DFT results

HSE06 run on C22H28N4O6 (space group P-1, triclinic) finished: calculated E_g (direct) = 4.49 eV, bandgap calculated with spin–orbit coupling (SOC) = 4.49 eV
HSE06 run on K2CuNbS4 (space group Fddd, orthorhombic) finished: calculated E_g (direct) = 3.20 eV, bandgap calculated with spin–orbit coupling (SOC) = 2.98 eV
HSE06 run on Cs2Nb3O5Cl7 (space group C2/c) finished: calculated E_g (direct) = 3.71 eV, bandgap calculated with spin–orbit coupling (SOC) = 3.68 eV
HSE06 run on Fr2PbF8 (space group C2/m, monoclinic) finished: calculated E_g (direct) = 5.07 eV, bandgap calculated with spin–orbit coupling (SOC) = 4.78 eV, calculated lowest direct bandgap including spin-orbit interaction = 4.81 eV
HSE06 run on Tl5CrSe4 (space group C2/m) finished: calculated E_g (direct) = 0.79 eV
HSE06 run on BaGa4AmO8 (space group Imm2) finished: calculated E_g (direct) = 0.41 eV
HSE06 run on Pd(NH3)4Cl2·4NH3 (space group P21/c, monoclinic) finished: calculated E_g (direct) = 5.30 eV, bandgap calculated with spin–orbit coupling (SOC) = 5.24 eV
HSE06 run on Fe2VS3 (space group P21/m) finished: calculated E_g (direct) = 0.89 eV
HSE06 run on NaTc2Br8 (space group P-1, triclinic) finished: calculated E_g (direct) = 1.17 eV
r²SCAN run on Na4BaO3 (space group Cc, monoclinic) finished: calculated E_g (direct) = 2.16 eV
HSE06 run on BaMgCdAs2 (space group P3m1, trigonal) finished: calculated E_g (direct) = 1.31 eV, bandgap calculated with spin–orbit coupling (SOC) = 1.22 eV
GW (G0W0 from r2SCAN) run on PrTeCl (space group P4/nmm, tetragonal) (remark: 4f levels left out) finished: calculated E_g (direct) = 1.57 eV, QP weight at the VBM = 0.78, QP weight at the CBM = 0.80, bandgap calculated with spin–orbit coupling (SOC) = 1.27 eV, calculated lowest direct bandgap including spin-orbit interaction = 1.27 eV
HSE06 run on In2NpCl8 (space group C2/m) finished: calculated E_g (direct) = 2.98 eV
HSE06 run on RbCrP2Se5S2 (space group C2, monoclinic) finished: calculated E_g (direct) = 2.70 eV
HSE06 run on nickel selenate (space group Cmcm, orthorhombic) finished: calculated E_g (direct) = 4.87 eV
HSE06 run on Ba2Sn3Sb6 (space group Pnma) finished: calculated E_g (direct) = 0.35 eV
HSE06 run on Cs2U3RuO12 (space group R-3m, rhombohedral) finished: calculated E_g (direct) = 1.91 eV
HSE06 run on Nb2FePdSn2 (space group I-42d) finished: calculated E_g (direct) = 1.19 eV, bandgap calculated with spin–orbit coupling (SOC) = 0.81 eV, calculated lowest direct bandgap including spin-orbit interaction = 1.18 eV
HSE06 run on YSc3Se6 (space group P21/m, monoclinic) finished: calculated E_g (direct) = 1.17 eV, bandgap calculated with spin–orbit coupling (SOC) = 1.11 eV
HSE06 run on Ca2MgMn2O8·2H2O (space group P-1, triclinic) finished: calculated E_g (direct) = 3.76 eV
HSE06 run on CaCuScSeS2 (space group Cmcm, orthorhombic) finished: calculated E_g (direct) = 1.78 eV, bandgap calculated with spin–orbit coupling (SOC) = 1.66 eV
GW (G0W0 from r2SCAN) run on low clinoenstatite magnesium metasilicate finished: calculated E_g (direct) = 8.43 eV, QP weight at the VBM = 0.81, QP weight at the CBM = 0.87; vs lab value: MgSiO3 (enstatite, Pbca): band gap = 8.8 eV (300 K, normal-incidence specular reflectance)
HSE06 run on Li2LaAtO6 (space group R-3, rhombohedral) finished: calculated E_g (direct) = 3.24 eV, bandgap calculated with spin–orbit coupling (SOC) = 3.10 eV, calculated lowest direct bandgap including spin-orbit interaction = 3.30 eV
r2SCAN+rVV10 run on antifluorite K2ReBr6 (space group Fm-3m) finished: calculated E_g (direct) = 1.81 eV, bandgap calculated with spin–orbit coupling (SOC) = 1.53 eV